Simulation summary

## Cs4BaI6 (Immm)
r2SCAN+rVV10 results
static dielectric constant ε_0: 7.0

## SrAg2I4 (I422)
r2SCAN+rVV10 results
static dielectric constant ε_0: 10.5

## KBaP (Pnma)
r2SCAN+rVV10 results
static dielectric constant ε_0: 9.7

## NaSi2BO6 (P43)
PBEsol results
static dielectric constant ε_0: 6.3

## NaAgSn2Te3 (R3m)
r2SCAN+rVV10 results
static dielectric constant ε_0: 254.0

## BiPSeS3 (P-1)
r2SCAN+D4 results
static dielectric constant ε_0: 20.3

## Na3Li3Al2F12 (Ia-3d)
r2SCAN results
static dielectric constant ε_0: 5.2

## KLiBe2F6 (I41/a)
r2SCAN+rVV10 results
static dielectric constant ε_0: 5.3